Relaxed structures from a DFT study of interstitial Cu at the Ga core of the Lomer edge dislocation in GaP (F-43m)

They can include metastable forms and reference structures, such as a clean host or a free molecule. Learned potentials proposed many of the starting structures, and made any amorphous part.

The defect in the dipole's cell (CuGa280P280, charge +1), relaxed in r2SCAN:
561
Lattice="19.1433 -19.3605 -1.9294 19.1434 19.3605 1.9258 0 0 15.4207" pbc="T T T"
Ga 11.441 -1.091 -0.06
Ga 19.157 -17.297 -0.004
P 17.36 -15.859 -0.004
P 21.174 -15.913 -0.005
Ga 19.653 -11.759 -0.003
Ga 23.492 -11.795 0
Ga 15.908 -11.658 -0.004
Ga 12.149 -11.496 -0.005
P 25.501 -10.465 -0.003
P 21.593 -10.381 -0.003
P 17.818 -10.322 -0.004
P 10.212 -10.242 -0.006
P 14.078 -10.247 -0.005
Ga 8.298 -6.408 -0.007
Ga 12.123 -6.4 -0.007
Ga 15.872 -6.29 -0.005
Ga 19.6 -6.215 -0.003
Ga 23.458 -6.209 -0.002
Ga 27.384 -6.13 0
Ga 31.321 -6.131 0
P 10.207 -5.147 -0.008
P 6.459 -5.018 -0.007
P 13.951 -5 -0.007
P 17.665 -4.832 -0.002
P 21.479 -4.826 -0.002
P 25.363 -4.772 -0.002
P 33.342 -4.774 -0.002
P 29.353 -4.659 -0.001
Ga 8.933 -1.22 -0.034
Ga 5.199 -0.875 -0.01
Ga 15.148 -0.79 0.007
Ga 1.43 -0.724 -0.002
Ga 18.979 -0.713 0
Ga 22.851 -0.669 -0.002
Ga 35.852 -0.672 -0.004
Ga 26.792 -0.573 -0.003
Ga 31.913 -0.574 -0.003
P 18.779 -18.643 1.924
Ga 17.58 -14.498 1.924
Ga 21.391 -14.543 1.924
P 23.401 -13.194 1.925
P 19.539 -13.129 1.923
P 15.836 -12.983 1.923
Ga 10.213 -8.953 1.921
Ga 14.07 -8.954 1.922
Ga 17.822 -8.982 1.924
Ga 21.6 -8.991 1.925
Ga 25.491 -9.029 1.926
P 8.278 -7.692 1.921
P 12.143 -7.688 1.921
P 15.945 -7.607 1.921
P 19.693 -7.583 1.925
P 23.538 -7.615 1.925
P 27.422 -7.568 1.928
Ga 10.22 -3.86 1.91
Ga 6.584 -3.698 1.906
Ga 13.824 -3.67 1.903
Ga 17.481 -3.48 1.928
Ga 21.3 -3.452 1.926
Ga 25.233 -3.374 1.926
Ga 33.47 -3.376 1.926
Ga 29.351 -3.226 1.927
P 8.467 -2.395 1.926
P 11.94 -2.364 1.883
P 4.893 -2.147 1.944
P 15.516 -2.121 1.933
P 19.301 -2.063 1.927
P 23.158 -2.032 1.926
P 35.547 -2.033 1.924
P 27.16 -1.927 1.925
P 31.546 -1.927 1.925
Ga 12.61 1.836 1.938
Ga 3.867 2.016 1.93
Ga 16.562 2.016 1.929
Ga 20.41 2.062 1.926
Ga 24.188 2.123 1.925
Ga 34.522 2.124 1.922
Ga 27.707 2.581 1.923
Ga 31.004 2.581 1.922
P 10.228 2.978 1.943
P 5.971 3.344 1.933
P 14.459 3.342 1.934
P 18.398 3.449 1.928
P 22.209 3.499 1.925
P 25.766 3.779 1.923
P 32.945 3.781 1.922
P 29.356 4.128 1.922
Ga 8.28 7.406 1.927
Ga 12.168 7.429 1.947
Ga 16.082 7.564 1.934
Ga 19.915 7.596 1.927
Ga 23.659 7.699 1.923
Ga 27.419 7.863 1.921
P 10.216 8.876 1.932
P 14.081 8.91 1.937
P 17.977 8.979 1.929
P 21.748 9.034 1.924
P 25.488 9.11 1.921
Ga 16.102 13.148 1.928
Ga 19.954 13.133 1.925
Ga 23.683 13.054 1.922
P 18.081 14.531 1.926
P 21.889 14.513 1.923
Ga 7.848 1.88 1.958
Ga 12.149 -11.496 3.85
P 10.212 -10.241 3.849
P 14.077 -10.246 3.85
Ga 8.304 -6.397 3.843
Ga 12.123 -6.393 3.845
Ga 15.865 -6.284 3.843
P 10.212 -5.133 3.841
P 6.471 -5.002 3.839
P 13.946 -4.987 3.834
Ga 11.431 -1.161 3.848
Ga 33.044 5.102 3.849
Ga 29.356 5.375 3.849
P 27.424 6.581 3.849
P 31.286 6.583 3.849
Ga 25.496 10.401 3.849
P 23.616 11.743 3.849
Ga 19.162 -17.296 3.851
P 17.362 -15.86 3.851
P 21.177 -15.912 3.85
Ga 19.652 -11.76 3.851
Ga 23.49 -11.797 3.853
Ga 15.907 -11.657 3.851
P 25.495 -10.46 3.856
P 21.592 -10.382 3.852
P 17.818 -10.322 3.851
Ga 19.599 -6.216 3.853
Ga 23.459 -6.211 3.854
Ga 27.383 -6.131 3.856
Ga 31.321 -6.131 3.857
P 17.665 -4.833 3.854
P 21.479 -4.827 3.854
P 25.363 -4.773 3.854
P 33.343 -4.774 3.854
P 29.353 -4.66 3.855
Ga 9.012 -1.15 3.863
Ga 5.311 -0.778 3.853
Ga 15.115 -0.783 3.86
Ga 1.454 -0.713 3.853
Ga 18.966 -0.712 3.854
Ga 22.845 -0.668 3.853
Ga 35.861 -0.668 3.851
Ga 26.791 -0.573 3.852
Ga 31.916 -0.573 3.852
P 7.419 0.529 3.855
P 13.014 0.525 3.864
P 3.507 0.672 3.854
P 16.917 0.672 3.857
P 20.787 0.717 3.854
P 24.668 0.789 3.853
P 34.041 0.791 3.85
P 28.235 1.3 3.85
P 30.475 1.301 3.85
Ga 10.215 4.453 3.879
Ga 6.148 4.73 3.864
Ga 14.28 4.722 3.863
Ga 18.177 4.814 3.856
Ga 21.987 4.859 3.853
Ga 25.667 5.1 3.85
P 8.252 5.966 3.861
P 12.177 5.967 3.865
P 16.166 6.164 3.858
P 20.028 6.229 3.854
P 23.731 6.375 3.85
Ga 10.21 10.323 3.86
Ga 14.078 10.337 3.864
Ga 17.963 10.364 3.857
Ga 21.739 10.371 3.851
P 16.03 11.748 3.859
P 12.142 11.793 3.859
P 19.869 11.771 3.854
Ga 18.257 15.904 3.854
Ga 22.065 15.86 3.855
P 20.259 17.293 3.854
P 18.778 -18.643 5.777
Ga 17.578 -14.498 5.778
Ga 21.388 -14.542 5.777
P 23.4 -13.195 5.779
P 19.537 -13.128 5.778
P 15.835 -12.982 5.778
Ga 17.818 -8.978 5.775
Ga 21.599 -8.991 5.779
Ga 25.491 -9.031 5.786
Ga 10.213 -8.948 5.774
Ga 14.068 -8.95 5.776
P 8.28 -7.686 5.772
P 12.143 -7.682 5.774
P 15.941 -7.601 5.773
P 19.692 -7.583 5.779
P 23.538 -7.616 5.783
P 27.422 -7.57 5.785
Ga 10.212 -3.861 5.774
Ga 6.58 -3.702 5.772
Ga 13.843 -3.699 5.776
Ga 17.478 -3.477 5.781
Ga 21.298 -3.451 5.781
Ga 25.232 -3.373 5.781
Ga 33.472 -3.374 5.781
Ga 29.351 -3.226 5.781
P 8.453 -2.409 5.772
P 11.968 -2.41 5.771
P 4.913 -2.124 5.771
P 15.51 -2.121 5.784
P 19.299 -2.062 5.781
P 23.156 -2.031 5.781
P 35.551 -2.031 5.778
P 27.159 -1.926 5.78
P 31.547 -1.926 5.78
Ga 7.86 1.85 5.784
Ga 12.575 1.842 5.791
Ga 3.877 2.023 5.781
Ga 16.548 2.018 5.784
Ga 20.403 2.063 5.781
Ga 24.185 2.123 5.78
Ga 34.524 2.125 5.777
Ga 27.706 2.581 5.777
Ga 31.004 2.581 5.778
P 10.213 2.982 5.799
P 5.984 3.337 5.782
P 14.441 3.336 5.787
P 18.389 3.447 5.783
P 22.204 3.499 5.78
P 25.765 3.779 5.778
P 32.945 3.78 5.777
P 29.355 4.128 5.777
Ga 8.272 7.415 5.79
Ga 12.15 7.411 5.795
Ga 16.073 7.557 5.786
Ga 19.911 7.595 5.781
Ga 23.658 7.699 5.777
Ga 27.419 7.863 5.776
P 10.211 8.876 5.789
P 14.069 8.899 5.788
P 17.971 8.973 5.782
P 21.746 9.032 5.778
P 25.488 9.11 5.776
Ga 16.104 13.15 5.786
Ga 19.959 13.137 5.781
Ga 23.695 13.065 5.77
P 18.084 14.532 5.782
P 21.894 14.516 5.782
Ga 19.154 -17.298 7.705
P 17.357 -15.859 7.705
P 21.169 -15.912 7.703
Ga 19.649 -11.757 7.703
Ga 23.487 -11.793 7.703
Ga 15.906 -11.656 7.704
Ga 12.149 -11.494 7.704
P 25.5 -10.468 7.716
P 21.59 -10.379 7.706
P 17.815 -10.319 7.704
P 10.212 -10.239 7.702
P 14.077 -10.243 7.703
Ga 8.301 -6.4 7.701
Ga 12.122 -6.395 7.704
Ga 15.872 -6.293 7.707
Ga 19.599 -6.215 7.707
Ga 23.458 -6.21 7.709
Ga 27.383 -6.13 7.711
Ga 31.321 -6.131 7.71
P 10.21 -5.138 7.703
P 6.463 -5.012 7.698
P 13.955 -5.002 7.707
P 17.665 -4.833 7.708
P 21.479 -4.826 7.708
P 25.363 -4.772 7.709
P 33.342 -4.774 7.708
P 29.353 -4.66 7.709
Ga 9.001 -1.172 7.702
Ga 11.423 -1.17 7.701
Ga 5.31 -0.785 7.694
Ga 15.11 -0.785 7.71
Ga 1.453 -0.713 7.706
Ga 18.963 -0.711 7.709
Ga 22.844 -0.668 7.708
Ga 35.86 -0.668 7.705
Ga 26.79 -0.573 7.707
Ga 31.916 -0.573 7.706
P 7.416 0.518 7.697
P 13.006 0.52 7.711
P 3.506 0.669 7.703
P 16.913 0.671 7.71
P 20.785 0.717 7.708
P 24.667 0.79 7.707
P 34.04 0.791 7.705
P 28.235 1.3 7.705
P 30.474 1.301 7.705
Ga 10.209 4.447 7.729
Ga 6.145 4.726 7.706
Ga 14.277 4.717 7.715
Ga 18.175 4.813 7.71
Ga 21.986 4.859 7.707
Ga 25.666 5.101 7.705
Ga 33.043 5.103 7.704
Ga 29.355 5.375 7.704
P 8.249 5.963 7.718
P 12.172 5.96 7.723
P 16.162 6.161 7.712
P 20.026 6.227 7.707
P 23.73 6.375 7.705
P 27.424 6.582 7.704
P 31.286 6.583 7.703
Ga 10.21 10.318 7.718
Ga 14.073 10.329 7.716
Ga 17.961 10.362 7.708
Ga 21.743 10.374 7.702
Ga 25.499 10.406 7.701
P 16.026 11.743 7.712
P 23.62 11.749 7.698
P 12.141 11.79 7.715
P 19.867 11.768 7.705
Ga 18.263 15.908 7.708
Ga 22.084 15.88 7.702
P 20.265 17.297 7.705
P 18.761 -18.646 9.631
Ga 17.574 -14.498 9.632
Ga 21.38 -14.542 9.627
P 23.392 -13.188 9.63
P 19.533 -13.125 9.631
P 15.833 -12.98 9.632
Ga 10.213 -8.951 9.631
Ga 14.07 -8.953 9.632
Ga 17.822 -8.982 9.635
Ga 21.6 -8.992 9.635
Ga 25.49 -9.029 9.639
P 8.278 -7.692 9.628
P 12.144 -7.686 9.631
P 15.945 -7.606 9.635
P 19.693 -7.584 9.635
P 23.538 -7.615 9.637
P 27.422 -7.57 9.639
Ga 10.21 -3.861 9.632
Ga 6.577 -3.707 9.626
Ga 13.838 -3.692 9.636
Ga 17.479 -3.478 9.635
Ga 21.299 -3.451 9.635
Ga 25.232 -3.373 9.636
Ga 33.469 -3.375 9.634
Ga 29.351 -3.226 9.636
P 8.449 -2.41 9.632
P 11.961 -2.4 9.637
P 4.885 -2.154 9.598
P 15.511 -2.121 9.636
P 19.3 -2.063 9.635
P 23.157 -2.031 9.635
P 35.545 -2.033 9.632
P 27.159 -1.926 9.635
P 31.545 -1.927 9.634
Ga 7.834 1.848 9.612
Ga 12.593 1.825 9.644
Ga 3.86 2.015 9.629
Ga 16.554 2.016 9.638
Ga 20.406 2.062 9.636
Ga 24.186 2.123 9.635
Ga 34.521 2.124 9.632
Ga 27.705 2.581 9.632
Ga 31.003 2.581 9.633
P 10.207 2.953 9.65
P 5.968 3.335 9.63
P 14.447 3.334 9.641
P 18.393 3.447 9.637
P 22.206 3.499 9.635
P 25.765 3.779 9.632
P 32.943 3.781 9.632
P 29.354 4.128 9.632
Ga 16.077 7.56 9.636
Ga 19.914 7.597 9.633
Ga 23.659 7.7 9.63
Ga 27.419 7.865 9.63
P 10.212 8.868 9.648
P 14.069 8.895 9.645
P 17.973 8.976 9.634
P 21.748 9.034 9.629
P 25.489 9.112 9.628
Ga 16.103 13.149 9.637
Ga 19.957 13.135 9.629
Ga 23.69 13.059 9.628
P 18.082 14.531 9.633
P 21.891 14.514 9.621
Ga 8.278 7.397 9.652
Ga 12.151 7.401 9.653
P 6.458 -5.021 11.549
Ga 5.234 -0.838 11.518
P 7.32 0.449 11.483
Ga 6.134 4.737 11.536
Ga 22.063 15.861 11.546
Ga 19.127 -17.301 11.56
P 17.341 -15.856 11.561
P 21.122 -15.902 11.56
Ga 19.653 -11.76 11.561
Ga 23.493 -11.796 11.563
Ga 15.907 -11.657 11.561
Ga 12.149 -11.495 11.56
P 25.501 -10.465 11.566
P 21.593 -10.382 11.562
P 17.818 -10.323 11.562
P 10.212 -10.241 11.559
P 14.078 -10.246 11.56
Ga 8.299 -6.407 11.556
Ga 12.124 -6.399 11.56
Ga 15.87 -6.29 11.564
Ga 19.599 -6.216 11.562
Ga 23.458 -6.209 11.564
Ga 27.383 -6.13 11.565
Ga 31.321 -6.131 11.565
P 10.208 -5.146 11.556
P 13.951 -4.998 11.566
P 17.665 -4.833 11.563
P 21.479 -4.826 11.563
P 25.363 -4.772 11.564
P 33.341 -4.774 11.563
P 29.352 -4.659 11.564
Ga 8.993 -1.166 11.56
Ga 11.425 -1.144 11.56
Ga 15.122 -0.784 11.561
Ga 1.428 -0.723 11.557
Ga 18.971 -0.713 11.562
Ga 22.848 -0.668 11.563
Ga 35.85 -0.671 11.559
Ga 26.791 -0.573 11.562
Ga 31.912 -0.574 11.561
P 13.035 0.524 11.576
P 3.472 0.66 11.552
P 16.927 0.669 11.563
P 20.793 0.716 11.562
P 24.671 0.789 11.562
P 34.033 0.79 11.559
P 28.234 1.3 11.56
P 30.473 1.301 11.56
Ga 10.236 4.39 11.585
Ga 14.301 4.721 11.565
Ga 18.186 4.814 11.563
Ga 21.991 4.86 11.561
Ga 25.669 5.102 11.559
Ga 33.041 5.103 11.559
Ga 29.355 5.376 11.559
P 8.262 5.931 11.588
P 12.18 5.944 11.586
P 16.177 6.17 11.563
P 20.033 6.232 11.561
P 23.733 6.377 11.559
P 27.425 6.584 11.558
P 31.285 6.585 11.558
Ga 10.211 10.32 11.571
Ga 14.076 10.332 11.568
Ga 17.962 10.362 11.562
Ga 21.739 10.37 11.558
Ga 25.496 10.402 11.556
P 16.027 11.745 11.565
P 23.615 11.743 11.554
P 12.142 11.791 11.568
P 19.867 11.77 11.558
Ga 18.255 15.904 11.56
P 20.254 17.291 11.555
Ga 7.349 1.677 13.436
P 18.764 -18.645 13.49
Ga 17.577 -14.498 13.489
Ga 21.386 -14.543 13.492
P 23.402 -13.192 13.492
P 19.537 -13.127 13.49
P 15.835 -12.982 13.489
Ga 10.212 -8.953 13.487
Ga 14.07 -8.954 13.488
Ga 17.823 -8.982 13.49
Ga 21.601 -8.992 13.49
Ga 25.491 -9.028 13.493
P 8.277 -7.693 13.485
P 12.143 -7.689 13.487
P 15.946 -7.608 13.49
P 19.694 -7.583 13.49
P 23.538 -7.615 13.491
P 27.423 -7.569 13.493
Ga 10.209 -3.875 13.485
Ga 6.56 -3.73 13.48
Ga 13.838 -3.685 13.493
Ga 17.48 -3.478 13.49
Ga 21.3 -3.451 13.491
Ga 25.233 -3.373 13.491
Ga 33.468 -3.376 13.49
Ga 29.351 -3.226 13.491
P 8.436 -2.434 13.465
P 11.946 -2.399 13.479
P 4.882 -2.161 13.462
P 15.514 -2.12 13.492
P 19.301 -2.063 13.491
P 23.158 -2.032 13.491
P 35.543 -2.033 13.488
P 27.16 -1.926 13.49
P 31.544 -1.927 13.49
Ga 12.732 1.877 13.502
Ga 3.777 2.006 13.482
Ga 16.607 2.019 13.492
Ga 20.427 2.062 13.491
Ga 24.194 2.123 13.49
Ga 34.511 2.124 13.487
Ga 27.707 2.581 13.488
Ga 31 2.581 13.488
P 5.834 3.394 13.487
P 14.552 3.362 13.497
P 18.43 3.453 13.492
P 22.22 3.501 13.49
P 25.769 3.781 13.487
P 32.938 3.783 13.487
P 29.354 4.13 13.487
Ga 8.277 7.404 13.501
Ga 12.16 7.413 13.501
Ga 16.08 7.56 13.494
Ga 19.914 7.595 13.49
Ga 23.659 7.699 13.487
Ga 27.419 7.864 13.486
P 10.214 8.871 13.498
P 14.075 8.901 13.496
P 17.975 8.976 13.491
P 21.747 9.034 13.487
P 25.488 9.111 13.485
Ga 16.101 13.148 13.492
Ga 19.953 13.132 13.486
Ga 23.683 13.053 13.482
P 18.08 14.53 13.489
P 21.887 14.51 13.478
P 10.491 2.945 13.59
Cu 9.498 1.122 14.516
P 13.079 0.536 15.424
P 3.481 0.668 15.42
P 16.941 0.673 15.422
P 20.798 0.717 15.419
P 24.673 0.789 15.418
P 34.035 0.791 15.416
P 28.235 1.3 15.416
P 30.474 1.301 15.416
Ga 6.152 4.736 15.444
Ga 14.312 4.728 15.431
Ga 18.191 4.815 15.421
Ga 21.993 4.859 15.418
Ga 25.669 5.101 15.415
Ga 33.043 5.103 15.415
Ga 29.356 5.375 15.415
P 8.277 5.943 15.419
P 12.216 5.991 15.444
P 16.185 6.174 15.427
P 20.037 6.232 15.42
P 23.734 6.377 15.416
P 27.425 6.583 15.414
P 31.286 6.584 15.414
Ga 10.212 10.322 15.425
Ga 14.077 10.334 15.424
Ga 17.962 10.362 15.42
Ga 21.738 10.37 15.416
Ga 25.494 10.401 15.413
P 16.028 11.746 15.421
P 23.615 11.744 15.413
P 12.143 11.792 15.423
P 19.867 11.77 15.416
Ga 18.252 15.902 15.417
Ga 22.054 15.853 15.409
P 20.252 17.291 15.414
P 7.316 0.505 15.467
Ga 10.299 4.464 15.46
